## clean (0001) facet of Ru, full inhibitor layer of diethyl disulfide (bound by Et2S2 → 2 C2H5S*), A = 1.57 nm², θ = 2.5 molecules nm⁻²
r2SCAN+rVV10 results
work function: 2.77 eV

## amorphous SiO2 with 4.1×10¹⁴ OH/cm², reaction O-[C3H9Si]* + Hf(OiPr)4 → O-Hf(OiPr)3* + [C3H9Si]OiPr (Hf(OiPr)4 = tetraisopropoxohafnium) at a full inhibitor layer of (dimethylamino)trimethylsilane (bound by SiMe3(NMe2) + H* → SiC3H9* + C2H7N; 2.8 per nm²), less one molecule per cell,, surface cell area 1.45 nm²
HSE06-D3(BJ)//r2SCAN+rVV10 results
remark: not checked against measurements; one patch of a glass that a learned potential made; the slab has a lower form; the top may be a constrained point on the way into the layer
transition-state energy (relative to the separated reactants): -0.24 eV

## SiCl3(ads) → SiCl2(ads) + Cl(ads) on NiSi(010) (Ni/Si termination, b < a < c)
r2SCAN+rVV10//rev-vdW-DF2 results
remark: the same calculation in rev-vdW-DF2 missed its lab check
activation barrier from the adsorbed reactant: 0.12 eV

## aqueous cleavage of the Si-O bond of SiF2-O in the ring SiF2O(SiH2O)4 (a cluster model of SiO2) by water, associative pathway in pure water, 3 extra explicit H2O
LC-ωPBE-D3(BJ)/SMD//B3LYP-D4 results
remark: this method missed its lab check
Gibbs energy barrier at 25 °C (largest rise from the reactants or any minimum reached first): 40.7 kJ/mol
log10 of the Eyring rate per bond in s⁻¹ (25 °C, in pure water): 5.7